DFT results

SiH2I adsorbed on Si-terminated CoSi2(111) precovered with 1.3 iPr-amd per nm², 1.49 nm² cell, iPr-amd: N,N'-diisopropylacetamidinate | RPBE//rev-vdW-DF2 (remark: the same calculation in rev-vdW-DF2 missed its lab check on clean surfaces; the clean surface's cell may differ in width) | adsorption energy difference from the bare surface (positive if weaker): 0.79 eV
amorphous 1:1:2 indium-gallium-zinc oxide, O atom (of a hydroxyl; neighbours In at 2.18 Å (which has 6 O), In at 2.19 Å (6 O); H at 0.967 Å; 0.97 Å from the defect) at an O vacancy holding two H (charge +2; as one H on metal and a hydroxyl; the missing O was bonded to 1 Ga and 2 Zn; nearest metals Ga at 1.9 Å, Zn at 2.0 Å, Zn at 2.5 Å, Ga at 3.3 Å and Zn at 3.4 Å) | r²SCAN (remark: not checked against measurements; a learned potential made the glass; without the cell's charged background, about 0.2 eV higher per unit of positive charge; with the core hole its sign may differ) | initial-state contribution to the O 1s binding energy shift from the average over O atoms in the defect-free film: 0.44 eV | initial-state ΔBE(O 1s) vs. the same atom without the defect: 1.22 eV
OH/H-terminated GaN(101̄0) (one OH per surface Ga, one H per surface N), etch step *Ga + *NH + HF(g) + H2O(g) → *Ga-F + *NH-H + H2O(g) (HF splitting its H-F bond over Ga and NH, with H2O as the proton's relay), 0.99 nm² cell | rev-vdW-DF2//r²SCAN+rVV10 (remark: not checked against measurements; a higher saddle may lie on the way; other bonds change too; the saddle may be that of another motion) | activation barrier relative to the adsorbed reactants: 1.00 eV | energy of the transition state with respect to the infinitely separated reactants: -0.23 eV | reverse barrier from an intermediate: 1.28 eV
the aqueous cleavage of the Si-O bond of Si(OH)2F-OSiH3 (a cluster model of SiO2) by F⁻, no further explicit waters, etchant at 1 mol/L, associative path | ωB97M-V/SMD//B3LYP-D4 (remark: this method missed its lab check; with so few waters the separated reactants lie too high, so the etchant seems too reactive) | relative electronic energy of the pre-reactive complex (separated reactants set to zero): -67.9 kJ mol⁻¹ | ΔE_elec of TS1 (Si-F formation) vs. separated reactants: -66.2 kJ mol⁻¹ | electronic energy of the adduct intermediate relative to the separated reactants: -119.7 kJ mol⁻¹ | electronic energy of TS2 (Si-O bond cleavage) relative to the separated reactants: -42.6 kJ mol⁻¹ | Eel(product complex) − Eel(separated reactants): -68.1 kJ mol⁻¹
a Si vacancy near the interface of HfO2/SiO2 on Si(110), 6.5 Å into the Si from interface 4, the lower (110) face of Si against SiO2, at a site bonded to 4 Si | HSE (remark: one site in one model; a nearby site is lower; a lower state of another sort isn't counted; this method missed its lab check; includes rebonding) | vertical charge transition level above the Si VBM (charge -1 → -2): 1.26 eV | E_relax after vertical transition (-1 → -2): 0.37 eV | vertical charge transition level above the Si VBM (charge -2 → -1): 0.61 eV | E_relax after vertical transition (-2 → -1): 0.27 eV | configuration-coordinate difference ΔQ between the -1 and -2 charge states: 11.7 amu^½ Å
α-cristobalite SiO₂(101) surface with 4.9 single silanol groups/nm², reaction Ge-O-H* + InMe3 → Ge-O-InMe2* + CH4 (next cycle's ligand exchange; following O-H* + GeCl4 → O-GeCl3* + HCl and then O-GeCl3* + H2O → O-GeCl2(OH)* + HCl and then O-GeCl2(OH)* + H2O → O-GeCl(OH)2* + HCl and then O-GeCl(OH)2* + H2O → O-Ge(OH)3* + HCl; the grafted Ge is bonded to one O of the surface), 1.63 nm² cell | r²SCAN+rVV10 (remark: charges from the smooth valence density) | net charge on the reacting O atom from Bader analysis of the transition state: -1.29 e | net charge on the reacting H atom from Bader analysis of the transition state: 0.54 e | net charge on the reacting In atom from Bader analysis of the transition state: 1.34 e | net charge on the reacting C atom from Bader analysis of the transition state: -0.39 e
As1 Ga1, defect pair of a substitutional Te impurity at the As site and a Ga-site vacancy, net spin 1 μB at charge -1 and 0 μB at charge -2 | HISS (remark: such values missed their lab check) | structural relaxation energy of the q = -1 state from the atomic positions of the q = -2 state: 0.24 eV | Huang–Rhys factor for lattice relaxation after the charge-state change -2 → -1, evaluated in charge state -1: 18 | ħΩ (charge -1, -1/-2 configuration coordinate): 13 meV | structural relaxation energy of the q = -2 state from the atomic positions of the q = -1 state: 0.37 eV | Huang–Rhys factor for lattice relaxation after the charge-state change -1 → -2, evaluated in charge state -2: 25 | ħΩ (charge -2, -1/-2 configuration coordinate): 14 meV
amorphous 2:3:1 indium-gallium-zinc oxide, O atom (bonded to 3 In and 1 Ga; to 2 In and 1 Ga without the defect; 2.97 Å from the defect) at an O vacancy holding two H (charge 0; as two H on metals; the missing O was bonded to 2 In and 1 Ga; nearest metals Ga at 1.8 Å, In at 2.1 Å, In at 2.5 Å, Ga at 3.0 Å and Zn at 3.0 Å) | HSE06 on r²SCAN geometries (remark: such values missed their lab check; a learned potential made the glass) | ¹⁷O quadrupole coupling constant (C_Q): -2.22 MHz
W(NtBu)2(NMe2)2 adsorbed on bare In0.5Ga0.5As(110), coverage 0.51 per nm², intact | r²SCAN+rVV10 (remark: the alloy is an ordered stand-in) | shortest bond from adsorbate N to surface In: 2.35 Å | largest Δr(W–N) upon adsorption: 0.116 Å | largest Δr(C–N) upon adsorption: 0.031 Å
O1 Zn1, defect pair of a substitutional Cu impurity at the Zn site and a substitutional Sn impurity at the Zn site, charge +2, spin 1/2, about C1 symmetry, nucleus: O with 1 Cu at 1.91 Å and 3 Zn at 1.97 to 2.00 Å, 1.91 Å from the atom with the most spin | PBEsol on HSE06 geometries | ¹⁷O Fermi contact term: -27.5 MHz | electron–nuclear dipolar coupling constant T for ¹⁷O (A∥ = A_iso + 2T): -20.6 MHz | ¹⁷O CQ: -2.49 MHz | integrated spin magnetization in the atom's Voronoi volume: 0.126 electrons
monoclinic Ga1 In1 O4 Zn1 [P2/m, No. 10], defect pair of a substitutional W impurity at the In site and interstitial F, Ga and Zn ordered in rows, charge +1, spin 1/2, on the In site with 6 O at a mean 2.19 Å, about Cs symmetry, nucleus: W with 6 O at 1.74 to 2.08 Å, part of the defect and with the most spin | HSE (remark: transition-metal guests' couplings missed their lab check; sensitive to the k-mesh; much of the isotropic part may be the PAW potential's error; the PAW potential made test molecules' isotropic parts too large; the orbital term is left out, and may be large; the isotropic part lacks core polarization; in a test radical the isotropic part was over 25% off the all-electron value) | ¹⁸³W Fermi contact coupling a_iso: -138 MHz
cyclo[CH(SiH₃)CHCHCHCH]* → cyclo[CH(SiH₂)CHCHCHCH]* + H* on the Si-terminated ZrSi₂(021) surface (axes c < a < b) | RPBE//rev-vdW-DF2 (remark: not checked against measurements) | ΔrE for separately adsorbed species: -0.68 eV